DFT results

crystal  symmetry  theory  result  experiment
monoclinic FePdSb6  #12  r²SCAN+rVV10  mass per unit volume 7.60 g/cm^3; decomposition energy ΔE_d (compound minus competing phases) -10 meV per atom; E_coh per atom 3.41 eV per atom; Fermi-level density of states 0.00 per eV per atom  -
YMoN3  C2/c  r²SCAN+rVV10  mass per unit volume 5.24 g/cm^3; decomposition energy ΔE_d (compound minus competing phases) -37 meV per atom; E_coh per atom 6.09 eV per atom  -
orthorhombic DyAsTe  #62  r2SCAN meta-GGA  mass per unit volume 8.01 g/cm^3; decomposition energy ΔE_d (compound minus competing phases) -25 meV per atom  -
orthorhombic LaMgB3O7  #67  r2SCAN meta-GGA  mass per unit volume 4.66 g/cm^3; decomposition energy ΔE_d (compound minus competing phases) 1 meV per atom; E_coh per atom 6.69 eV per atom  -
A-lanthanum oxide  -  r2SCAN meta-GGA  mass per unit volume 6.58 g/cm^3; E_coh per atom 6.96 eV per atom  density 6.51 g/cm³ (approximate), cohesive energy 7.052 eV per atom (heats of formation)
tetragonal Ga2BiTe  #123  DFT (PBEsol)  mass per unit volume 7.90 g/cm^3; decomposition energy ΔE_d (compound minus competing phases) 104 meV per atom; Fermi-level density of states 0.41 per eV per atom  -
tetragonal Sr3GeO5  #130  r2SCAN meta-GGA  mass per unit volume 4.96 g/cm^3; decomposition energy ΔE_d (compound minus competing phases) 6 meV per atom; E_coh per atom 5.40 eV per atom  -
monoclinic Ta2Te3  #12  vdW-DF-cx  mass per unit volume 9.65 g/cm^3; decomposition energy ΔE_d (compound minus competing phases) -10 meV per atom; Fermi-level density of states 0.47 per eV per atom  -
monoclinic Tl2ZnCl8  #12  r²SCAN+rVV10  mass per unit volume 4.42 g/cm^3; decomposition energy ΔE_d (compound minus competing phases) 20 meV per atom; E_coh per atom 2.59 eV per atom  -
Mg8Sn8Sb15As  C2  HSE06 hybrid DFT  mass per unit volume 4.63 g/cm^3; decomposition energy ΔE_d (compound minus competing phases) 15 meV per atom  -
hexagonal La3Hg  #194  DFT (PBEsol)  mass per unit volume 8.63 g/cm^3; decomposition energy ΔE_d (compound minus competing phases) 47 meV per atom; Fermi-level density of states 1.29 per eV per atom  -
orthorhombic Mg2ZnSe2S  #36  r2SCAN meta-GGA  mass per unit volume 3.53 g/cm^3; decomposition energy ΔE_d (compound minus competing phases) 30 meV per atom; E_coh per atom 3.45 eV per atom  -
pyrite-type zinc diselenide  #205  DFT (PBEsol)  mass per unit volume 6.11 g/cm^3; decomposition energy ΔE_d (compound minus competing phases) 108 meV per atom  -
orthorhombic Pu2Pt3  #64  r2SCAN meta-GGA  mass per unit volume 16.83 g/cm^3; decomposition energy ΔE_d (compound minus competing phases) 47 meV per atom; E_coh per atom 5.69 eV per atom; Fermi-level density of states 0.43 per eV per atom  -
HfZr3O8  P-1  r2SCAN meta-GGA  mass per unit volume 6.85 g/cm^3; decomposition energy ΔE_d (compound minus competing phases) 1 meV per atom; E_coh per atom 7.60 eV per atom  -
orthorhombic Al5Sb3Te3  #25  r²SCAN+rVV10  mass per unit volume 4.36 g/cm^3; decomposition energy ΔE_d (compound minus competing phases) 7 meV per atom; E_coh per atom 3.51 eV per atom  -